DFT results

## La$_{2}$CCl [#166], (11-20) slab, 3.8 Å film
PBEsol results
mean distance to the nearest neighbour: 2.496 Å
distance between the film's outermost nuclei: 2.048 Å
shortest distance between two atoms: 2.357 Å